Within LDA, a neutral vacancy on the Zr sublattice in hexagonal zirconium trichloride (P6_3/mcm) (24-atom cell) (remark: doubtful: the average over energy may be far from the value at the Fermi level itself, and can even change the other way) is found to have a density of states within about 0.4 eV of the Fermi level of 0.017 states/eV per atom.